When a 2D slab of LuTe3 is calculated with r2SCAN+SOC (remark: doubtful), the E_vac − EF is 5.27 eV.
When Pb2ZrTiO6 [P4/mmm] (on the lattice of Ba2ZrTiO6) is calculated with DFT-PBE, the calculated Eg is 2.28 eV.
We ran HSE06@PBE on Ba2SnO4 [I4/mmm] and found that its calculated minimum direct band gap is 4.279 eV.
When HfGeTi2Se8 [Pmm2] is calculated with r2SCAN+rVV10, the cell volume per atom is 24.4 Å3/atom.
When CuGaAsCl [Cc] (-0.75% uniaxial strain along [010]) is calculated with MACE-MPA-0 (machine-learned potential), the cell volume per atom is 24.0 Å3/atom.
When Sr2Mn2ZnSn3 [I4mm] is calculated with DFT-r2SCAN, the N(EF) is 0.553 states/eV per atom, the spin polarization near EF is -21.53 % and the maximum spin magnetic moment on a single atom is 3.705 μB.
When NiAl5 [C2/m] (+4.5% biaxial strain in the (001) plane) is calculated with DFT (LDA), the calculated Eg is 0.00 eV.
When cubic AlP is calculated with DFT-r2SCAN, the cell volume per atom is 20.5 Å3/atom.
We ran DFT-PBE on Na3VAs2Cl2 [Fmm2] (at 0.5 GPa) and found that its D_calc is 2.871 g/cm³, its average nearest-neighbor distance ⟨dNN⟩ is 2.469 Å, its shortest V–neighbor distance in the first coordination shell is 2.267 Å, its d_max from V to its first coordination shell is 2.296 Å and its ΔV/V0 is -16.79 %.
When Ga4Al4N7As [Pm] (at 4.5 GPa) is calculated with DFT-PBE, the cell volume per atom is 12.1 Å3/atom.
We ran DFT-PBE on YSc2In2N5 [Immm] (+1.6% biaxial strain in the (001) plane) (remark: doubtful) and found that its static relative permittivity is 90.8.
We ran SevenNet-0 (machine-learned potential) on TaNbC2 [Imm2] and found that its compression modulus is 260 GPa.